DFT results

When trigonal Mg$_3$RhPt$_2$ (P-3m1, trigonal) is calculated with r²SCAN, the atomic volume is 15.1 A^3/atom.

When Ru substituting for Ir in Ti2IrSi2 (C2/m) (1 in 6) is calculated with LDA (remark: doubtful: it includes the strain energy of another functional's geometry), the substitution energy E$_{sub}$ is 0.46 eV.

We ran PBEsol on neutral $\mathrm{Sc_{Ta}}$ in tetragonal Sc$_3$TaCo$_4$ (P4/mmm, tetragonal) (32-atom supercell, elemental reference states) and found that its formation energy is -0.48 eV.

When trigonal RuAgF$_6$ (P-31c, trigonal) is calculated with TM (remark: doubtful: it includes the strain energy of another functional's geometry), the ΔH$_f$ is -1.62 eV per atom.

When a (110) slab of orthorhombic La$_2$Rh$_2$Ga (Cmce, orthorhombic) (5.1 Å thin film) is calculated with r²SCAN, the ⟨d$_{NN}$⟩ is 2.494 Å, the geometric slab thickness excluding atomic radii is 4.063 Å and the minimum atomic pair distance r$_{min}$ is 2.441 Å.

When a (001) slab of tetragonal FeRh$_4$ (I4/mmm, tetragonal) (9.2 Å thin film) is calculated with BEEF-vdW (remark: not the ground state), the total magnetic moment per atom is 0.56 μB/atom.

When a (010) slab of orthorhombic WP (4.8 Å thin film) is calculated with rMS-RPBEl (remark: doubtful: it includes the strain energy of another functional's geometry), the γ$_{surf}$ is 2.04 J/m2.

We ran PET-OMat-S (machine-learned potential) on hexagonal Cu$_{12}$AlSn$_3$ (P-6m2, hexagonal) and found that its speed of sound (shear waves, polycrystal) is 2.226 km/s and its Debye temperature (elastic) is 308.7 K.

We ran HSE12 on monoclinic SrIr$_5$Zn$_7$ (C2, monoclinic) and found that its N(E) within ~0.4 eV of E$_F$ is 0.315 states/eV per atom.

When a (10-11) slab of rhombohedral Co$_3$Ni$_2$ (R-3m, rhombohedral) (6.3 Å thin film) is calculated with PBEsol, the ⟨d$_{NN}$⟩ is 2.377 Å, the geometric slab thickness excluding atomic radii is 5.666 Å and the minimum atomic pair distance r$_{min}$ is 2.361 Å.

We ran TPSS on Ag12Sn2BiSb (I4/mmm) (remark: doubtful: it includes the strain energy of another functional's geometry) and found that its mixing energy relative to Ag$_6$SnSb and Ag$_6$SnBi in the P4/mmm structure is 0.933 meV/atom.

When monoclinic Sc$_2$Ge$_2$Se$_5$ (Cm, monoclinic) is calculated with r2SCAN+SOC, the directional harmonic mean hole mass ⟨1/m$_h$*⟩⁻¹ is 0.316 m0.

When $\mathrm{Ti_{Bi}}$ in rhombohedral YCd$_2$BiO$_6$ (R3, rhombohedral) (substituted fraction x = 1/4) is calculated with PBEsol, the substitution energy E$_{sub}$ is -4.66 eV.

When a (10-10) slab of hexagonal Mg$_3$Ir$_2$RhIn$_3$ (P-62m, hexagonal) (13.2 Å thin film) is calculated with LDA (remark: doubtful: it includes the strain energy of another functional's geometry), the γ$_{surf}$ is 1.51 J/m2.

When $\mathrm{Ta_{Ti}}$ in tetragonal TiNbCo$_4$Al$_2$ (P-4m2, tetragonal) (substituted fraction x = 1/4) is calculated with LDA (remark: doubtful: it includes the strain energy of another functional's geometry), the substitution energy E$_{sub}$ is 0.71 eV.

We ran optB86b-vdW on a neutral Bi interstitial in Ca2BiSbO6 (R3) (40-atom cell, from the pure elements) (remark: doubtful: it includes the strain energy of another functional's geometry) and found that its formation energy is 4.47 eV.